First-principles data

With ωB97X-D3(BJ), we obtain for gaseous CrO2(OEt)2⁺ (doublet, cation of: diethoxodioxochromium) (remark: the ion is at best metastable) a Hirshfeld charge on the Cr atom of 0.85 e, a Hirshfeld charge on each lone O on the central Cr of -0.21 e, a least positive Hirshfeld charge on one ethoxo ligand of 0.13 e, a most positive Hirshfeld charge on one ethoxo ligand of 0.45 e, a Hirshfeld spin population on the Cr atom of -0.09 and a Hirshfeld spin population on each lone O on the central Cr of 0.07.